Computed values

crystal	symmetry	case	theory	remark	work function [eV]
ScZr8	-	(10-10)-oriented film, approximately 7 Å in thickness, {11-20}-oriented in the parent hexagonal frame, titanium in place of the outermost zirconium	mBEEF	doubtful	3.9
Hf6GaP2	P-62m	(10-10) surface, 18.5 Å film	optB88-vdW	-	3.9
PdZrWSe6	Cm	sheet, 2 layers	r2SCAN+D3(BJ)	doubtful	5.6
IrNi2Sb6	P-31m	(10-10) surface, 11.5 Å film	HSE	-	4.7